TASK predicts that O interstitial close to the Ge(001)/GeO2 interface (3.8 Å into the Ge from interface 1, bonded to 2 Ge at charge 0) (remark: one site in one model; shallow levels aren't counted) has a q for all EF within the Ge band gap of 0.00 e.